DFT (LDA) run on C2MoOs5Re2 (space group No. 187), compare: mixture finished: volume in LDA = 12.23 Å³ per atom, formation energy in LDA = -0.055 eV per atom
r2SCAN+rVV10 run on Al4Bi4Sc (space group No. 6) finished: volume = 25.5 Å³ per atom
r2SCAN+rVV10 run on Bi2Se3 (space group No. 12) finished: net magnetic moment = 0.00 μB per atom
r2SCAN+rVV10 run on HfTe2 (space group No. 227) finished: volume = 31.1 Å³ per atom